Computed values

r²SCAN run on an SnS-type monolayer of SnSiTe2 (Si and Te above, Sn and Te below), in a form with no polar shift, on its own relaxed lattice (remark: not checked against measurements; the gap closes away from the polar form, so it's sensitive to the k-mesh) finished: energy relative to the polar form = 153.24 meV per 4-atom cell
r2SCAN+rVV10 run on a 4-layer stack of GaSe in AbbA BccB AbbA BaaB stacking, sites lettered from the bottom, anions in capitals (remark: not checked against measurements) finished: interlayer binding energy (per interface) = 15.02 meV/Å², electrostatic potential step (vacuum above minus below) = -0.7 mV, out-of-plane 2D polarization (positive upward) = -0.006 pC/m
GGA-PBEsol run on (OH + H)/GaAs(110) at full coverage (one OH atop each surface Ga, one H atop each surface As), band of the Ga-O stretch of OH bonded to Ga (6 modes per cell), simulation cell of 1.4 nm² finished: mean length of the stretching bonds = 1.820 Å
HSE run on wurtzite gallium mononitride, tin substitutional on gallium adjacent to a cadmium substitutional on gallium (Sn_Ga–Cd_Ga), charge +1, spin 1/2, about Cs symmetry, nucleus: Ga with 4 N at 1.94 to 1.95 Å, 4.35 Å from the atom with the most spin, mean of 2 alike finished: quadrupole coupling eQVzz/h of ⁶⁹Ga = 2.84 MHz, field-gradient asymmetry η = 0.72, net spin on the atom (in its Voronoi cell) = 0.000 electrons, net s spin on the atom (in its PAW sphere) = -0.001 electrons, net d spin on the atom (in its PAW sphere) = 0.001 electrons
LDA run on polar orthorhombic (Pca21) ZrO₂ with Tb on 12.5% of the cation sites and compensating vacancies on 3.12% of the O sites, fully relaxed, one Zr₂₈Tb₄O₆₂ special quasirandom structure (SQS), single-domain, x_1 along the long axis and x_3 along P, with P referenced to fluorite (remark: not checked against measurements; a more distorted form of the stress-free polar phase is lower) finished: piezoelectric constant d33 = -4.0 pm/V, piezoelectric constant d31 = 9.6 pm/V, piezoelectric constant d32 = -5.2 pm/V, piezoelectric constant d15 = 2.8 pm/V, piezoelectric constant d24 = 14.9 pm/V, piezoelectric constant d33,f of a clamped film (along c) = -2.61 pm/V
GGA-PBEsol run on pristine Mo(110) slab, band of the wag of H bonded to Mo and Si (one mode per cell) at the reacting site before the step SiH2* → SiH* + H* (earlier: SiH4 dissociates at its bond to H, then the fragment gives H to the face), simulation cell of 1.1 nm² (remark: not checked against measurements) finished: infrared intensity (per cell, field normal to the surface) = 0.0 km/mol
r2SCAN on r2SCAN+rVV10 geometries run on pristine copper (111) substrate, Ta atom (in Cl4Ta; bonded to 4 Cl, and to 4 Cu of the surface) of the adsorbed product of the step TaCl5 → TaCl4* + Cl*, coverage 1.14 × 10¹⁴ cm⁻² (remark: the product may have lower forms) finished: Bader charge of Ta (ground state) = 1.94 e, Bader charge of Ta (with the core hole, counting its charge) = 1.41 e, adsorbate's gain of Bader electrons with the core hole (which overstates the charge transfer) = 1.29
r2SCAN on r2SCAN+rVV10 geometries run on bare hexagonal La₂O₃(0001) surface, C atom (bonded to 3 H and Si; one of 6 alike) of intact adsorbed SiMe3(NHSiMe3), coverage 0.83 × 10¹⁴ cm⁻² finished: Bader charge of C (ground state) = -0.72 e, range of the initial-state C 1s shifts over the like atoms (highest less lowest) = 0.25 eV
r²SCAN run on alpha-quartz silicon(IV) oxide [P3₂21, #154], copper interstitial adjacent to a gallium substitutional on silicon (Cuᵢ–Ga_Si), lowest formation energy configuration for each q (remark: the supercell may bias an open shell's anisotropy; not checked against measurements) finished: lowest principal value of the elastic dipole (positive if it expands the crystal) (charge +1, Fermi level at the valence band top) = -0.9 eV, middle principal value of the elastic dipole (positive if it expands the crystal) (charge +1, Fermi level at the valence band top) = 2.3 eV, highest principal value of the elastic dipole (positive if it expands the crystal) (charge +1, Fermi level at the valence band top) = 8.1 eV
harmonic transition-state theory on rev-vdW-DF2 run on BF₃* → BF₂* + F* on Rh(100) (remark: this method missed its lab check on barriers) finished: log10 of the forward rate constant in s⁻¹ (200 °C) = 3.9, log10 of the forward rate constant in s⁻¹ (300 °C) = 5.2, log10 of the forward rate constant in s⁻¹ (400 °C) = 6.1, log10 of the backward rate constant in s⁻¹ (300 °C, per site at unit coverages) = 10.3, log10 of the reaction probability per collision from the gas (300 °C) = -7.8
r²SCAN run on amorphous In-Zn mixed oxide with a molar In-to-Zn ratio of 5:1, O atom (bonded to 2 In and 1 Zn; 1.56 Å from the defect) at interstitial H (charge -1; as a hydroxyl; nearest metals Zn at 2.5 Å, Zn at 2.6 Å, In at 2.7 Å, In at 2.7 Å and In at 2.8 Å) (remark: such values missed their lab check; a learned potential made the glass; it may ionize in a larger cell; metals trap two of the electrons, and in HSE06 such forms are almost never as stable as charge +1) finished: quadrupole coupling C_Q of ¹⁷O = 4.25 MHz, field-gradient asymmetry η = 0.64
r²SCAN run on amorphous Ga-Zn mixed oxide with a molar Ga-to-Zn ratio of 1:5, Zn atom (bonded to 4 O at 1.92 to 2.13 Å), pristine, quenched model 4 (remark: such values missed their lab check; a learned potential made the glass) finished: quadrupole coupling C_Q of ⁶⁷Zn = 20.8 MHz, field-gradient asymmetry η = 0.47
RPBE run on a 4-atom In cluster on TiN(111), with a full layer of NH in the places of the next N, lowest form found, unreacted with the surface (remark: the same calculation in r2SCAN+rVV10 missed its lab check; an idealized termination) finished: binding energy per atom against isolated adatoms (positive if bound) = -0.21 eV, energy to detach one atom as an isolated adatom = -0.30 eV, binding energy per atom against free atoms (positive if bound) = 0.97 eV, energy to split into adsorbed clusters of 2 and 2 atoms = -0.30 eV
rev-vdW-DF2 run on bare CoSi2(111), ending in a Si-Co-Si trilayer, ordered monolayer of the amine C12H27N (R-NH2 → RNH2*, R = dodecyl), 3.28 molecules per nm², 2 per cell (remark: this kind of calculation missed its lab check; such tilts were far too large) finished: mean tilt of the tails from the surface normal = 55 degrees
r²SCAN run on P_Si–H complex near the interface between SiO₂ and the polar faces of 4H-SiC, depth 3.2 Å in the 4H-SiC, SiO₂ on Si-face (0001), interface 1 (remark: one site in one model; not checked against measurements) finished: binding energy (positive if bound) relative to interstitial H 7.0 Å into the 4H-SiC (Fermi level at mid-gap of 4H-SiC) = 0.40 eV, binding energy (positive if bound) relative to interstitial H 7.0 Å into the 4H-SiC (Fermi level at the CBM of 4H-SiC) = 0.58 eV
r2SCAN+rVV10 on r2SCAN geometries run on Ni_i in amorphous Hf₂Si₂O₅N₂, q = +3 e, Fermi level in mid-gap, arithmetic mean over the global-minimum sites of the cells (remark: not checked against measurements; a learned potential made the glass; charge or spin leaves the guest in some cells) finished: solution energy (against bulk Ni) = 3.15 eV, solution energy (against a free Ni atom) = -1.70 eV
HSE run on Si substituting for Hf near the a-HfO₂/a-SiO₂ interface, 0.3 Å from interface 2 in a-HfO₂, coordinated by 7 O (remark: one site in one model; this method missed its lab check) finished: isotropic Hf-177 hyperfine coupling of the atom with the most spin (charge state -1) = -33.0 MHz
HSE run on ferroelectric orthorhombic hafnium(IV) oxide, lanthanum substitutional on hafnium adjacent to a fluorine substitutional on oxygen (La_Hf–F_O), charge -1, spin 1/2, on the O site with 3 Hf at a mean 2.10 Å, about C1 symmetry, nucleus: O with 4 Hf at 2.12 to 2.22 Å, 2.12 Å from the atom with the most spin (remark: this charge is never the stable one; the electron may be partly the host's own) finished: net p spin on the atom (in its PAW sphere) = 0.025 electrons
optB86b-vdW on r2SCAN geometries run on platinum dialuminide [Fm3̄m, #225], gold diffusing by the vacancy mechanism, replacing aluminum, with an aluminum-site vacancy as its partner (remark: the same calculation in r2SCAN missed its lab check; an upper bound) finished: activation energy of diffusion at a fixed vacancy concentration = 0.81 eV
r²SCAN run on Cl-doped coincidence interface between Ru(0001) and Ti(0001), one impurity atom per 1.01 nm², near-coincidence match of 16:13 surface cells, in-plane rotation 13.9°, misfit accommodated by straining the titanium 2.2% and 2.2% (remark: not checked against measurements; an idealized interface, with no sites tried inside the Ti; a lower structure may exist; a lower, rearranged form isn't counted; the conductor would break within itself first) finished: free-surface segregation energy from a substitutional site in bulk Ru (negative if bound) (solute on the Ru fracture surface) = -6.40 eV
PBEsol (partly with r2SCAN force constants) + T-matrix and Boltzmann transport run on β-Si3N4 [P63/m], Bi on Si's site, charge -1, Bi relaxed off the site, like an interstitial beside a vacancy, no free-carrier scattering, 1e20 defects/cm³ (remark: the same calculation in r2SCAN missed its lab check on dopants that give free carriers; the defect's scattering is probably a little low; this method makes the pure crystal's conductivity far too high) finished: lattice thermal conductivity at 300 K (perpendicular to c) = 33.7 W/(m K), lattice thermal conductivity at 300 K (along c) = 63.3 W/(m K)
RPBE on rev-vdW-DF2 geometries run on one Cs atom on suspended single-layer 1H-TaS₂ with one O substituting for S on the upper side (remark: not checked against measurements) finished: barrier to pass through the sheet from where it lands (from above) = 8.66 eV, barrier to pass through the sheet from where it lands (from below) = 8.47 eV
PBEsol on HSE06 geometries run on diamond cubic elemental silicon, calcium interstitial (Caᵢ), charge 0, spin 1, about C3v symmetry, nucleus: Ca with 10 Si at 2.56 to 2.82 Å, part of the defect and with the most spin (remark: probably depends on the cell's size) finished: quadrupole coupling eQVzz/h of ⁴³Ca = -0.33 MHz, net spin on the atom (in its Voronoi cell) = 0.100 electrons
r2SCAN on HSE06 geometries run on monoclinic zirconium(IV) oxide, yttrium substitutional on zirconium adjacent to a nitrogen substitutional on oxygen (Y_Zr–N_O), charge +3, spin 1/2, on the O site with 3 Zr at a mean 2.09 Å, about C1 symmetry, nucleus: O with 1 N at 1.34 Å and 3 Zr at 2.28 to 2.58 Å, 1.34 Å from the atom with the most spin finished: quadrupole coupling eQVzz/h of ¹⁷O = -11.4 MHz, net spin on the atom (in its Voronoi cell) = 0.174 electrons